LiLuO2 in I4_1/amd, +1.5% equibiaxial strain in (110) | TASK | calculated direct gap E_g,dir: 6.110 eV
ordered Hf0.75Zr0.25O2 in P-4m2, -3% equibiaxial strain in (001) | DFT-PBEsol | hole effective mass (harmonic mean over directions): 1.102 mₑ | energy relative to the unstrained structure: 39.80 meV atom⁻¹ | mean in-plane stress σ_∥ (positive = tensile): -19.91 GPa